DFT results

| Formula | Space group | Case | Theory | Remark | Result |
|---|---|---|---|---|---|
| fluorite-type CoSi2 | Fm-3m | - | TPSS | - | density of states within about 0.4 eV of the Fermi level 0.359 states/eV per atom |
| SnC | R3m | neutral vacant tin site (site 2 of 4), 32-atom cell | DFT-PBEsol | - | density of states within about 0.4 eV of the Fermi level 0.123 states/eV per atom |
| Al4NAs2Sb | Pmm2 | - | DFT-PBEsol | - | density of states within about 0.4 eV of the Fermi level 0.098 states/eV per atom |
| Mg | R-3m | - | DFT-PBE | - | density of states within about 0.4 eV of the Fermi level 0.431 states/eV per atom |
| LaB2C2 | C2/m | - | DFT-PBE | - | density of states within about 0.4 eV of the Fermi level 0.190 states/eV per atom |
| Nb3W | Fm-3m | Ta substituting for W, 1 in 8 | DFT-PBEsol | - | density of states within about 0.4 eV of the Fermi level 1.083 states/eV per atom |
| Zr2CSn MAX phase | P6_3/mmc | - | DFT-PBEsol | - | density of states within about 0.4 eV of the Fermi level 0.368 states/eV per atom |
| Al6Re | Cmcm | zinc on the aluminum site (site 2 of 3), 1 in 24 | DFT (r2SCAN) | - | density of states within about 0.4 eV of the Fermi level 0.240 states/eV per atom |
| NbMo2CN2 | P3m1 | neutral Mo vacancy (next to 6 N), 24-atom cell | DFT (LDA) | - | density of states within about 0.4 eV of the Fermi level 0.362 states/eV per atom |
| InAgTi2 | P4mm | neutral vacant silver site, 32-atom cell | DFT (LDA) | - | density of states within about 0.4 eV of the Fermi level 0.982 states/eV per atom |
| Ge2SiC | P3m1 | antimony on the germanium site (3-fold site), 1 in 18 | GFN1-xTB (tight binding) | - | density of states within about 0.4 eV of the Fermi level 0.160 states/eV per atom |
| LuNi2B2C | I4/mmm | neutral C interstitial, 30-atom cell | DFT (LDA) | - | density of states within about 0.4 eV of the Fermi level 0.368 states/eV per atom |
| SeS3 | Im-3m | - | PBEsol+D3(BJ) | - | density of states within about 0.4 eV of the Fermi level 0.459 states/eV per atom |
| rock-salt TaC | Fm-3m | - | DFT-PBE | doubtful | density of states within about 0.4 eV of the Fermi level 0.301 states/eV per atom |
| Ti3NbAl2C2 | P3m1 | F substituting for C (next to 3 Nb and 3 Ti), 1 in 8 | r²SCAN+SOC | - | density of states within about 0.4 eV of the Fermi level 0.401 states/eV per atom |
| Pb2Mg | P-6m2 | bismuth on the lead site (next to 6 Mg and 6 Pb), 1 in 16 | DFT (LDA) | doubtful | density of states within about 0.4 eV of the Fermi level 0.411 states/eV per atom |
| MgRuN2 | R3m | - | DFT-PBE | - | density of states within about 0.4 eV of the Fermi level 0.603 states/eV per atom |
| VTaS4 | Cmmm | - | DFT-PBE | - | density of states within about 0.4 eV of the Fermi level 0.611 states/eV per atom; spin polarisation near the Fermi level 21.70 %; largest spin moment on one atom 0.686 μB |
| Hf5C2N3 | C2/m | phosphorus on the nitrogen site (site 2 of 2), 1 in 9 | DFT (LDA) | - | density of states within about 0.4 eV of the Fermi level 0.241 states/eV per atom |
| Nb2MoWS4Se4 | Pm | - | rVV10 | - | density of states within about 0.4 eV of the Fermi level 0.528 states/eV per atom; energy of mixing from NbWS2Se2 and NbMoS2Se2 in the Pm structure 3.877 meV/atom |
| MoAs | P63/mmc | - | DFT-PBEsol | - | density of states within about 0.4 eV of the Fermi level 0.477 states/eV per atom |
| MgAg3 | I4/mmm | neutral Ag vacancy (site 2 of 2), 32-atom cell | PBE+D3(BJ) | - | density of states within about 0.4 eV of the Fermi level 0.280 states/eV per atom |
| NbWS2Se2 | P-6m2 | arsenic on the selenium site, 12.5% As | vdW-DF-C09 | - | density of states within about 0.4 eV of the Fermi level 0.435 states/eV per atom |
| MoSeTe | P2_1/m | - | DFT (LDA) | - | density of states within about 0.4 eV of the Fermi level 0.365 states/eV per atom |
| MoTe2 | - | neutral vacant tellurium site (site 2 of 2) in a sheet, 36-atom cell | DFT (LDA) | - | density of states within about 0.4 eV of the Fermi level 0.334 states/eV per atom |
| AlInCo4Fe2 | R-3m | - | DFT-PBEsol | doubtful: the average over energy may be far from the value at the Fermi level itself, and can even change the other way | density of states within about 0.4 eV of the Fermi level 0.515 states/eV per atom; spin polarisation near the Fermi level -13.91 % |
| C16 NiZr2 | - | silver on the nickel site, 25% Ag | DFT-PBE | - | density of states within about 0.4 eV of the Fermi level 1.241 states/eV per atom |
| SnCdSeTe | R3m | neutral selenium self-interstitial, 28-atom cell | SCAN | - | density of states within about 0.4 eV of the Fermi level 0.110 states/eV per atom |
| NbCrN | P4/nmm | neutral H interstitial, 24-atom cell | DFT-PBE | - | density of states within about 0.4 eV of the Fermi level 0.411 states/eV per atom |
| Ti2CN | R-3m | neutral nitrogen on the carbon site, 32-atom cell | DFT (LDA) | - | density of states within about 0.4 eV of the Fermi level 0.326 states/eV per atom |
| Pt3TeSe5 | P3m1 | neutral vacant selenium site (site 4 of 5), 36-atom cell | PBE+D3(BJ) | - | density of states within about 0.4 eV of the Fermi level 0.309 states/eV per atom |
| PdPtTe2S2 | Pm | - | r²SCAN+D3(BJ) | - | density of states within about 0.4 eV of the Fermi level 0.329 states/eV per atom |